DFT results

r2SCAN run on CsRb₂Ag₃BiSb (space group R3m) finished: transverse speed of sound in a polycrystal = 1.277 km/s, elastic Debye temperature = 129.0 K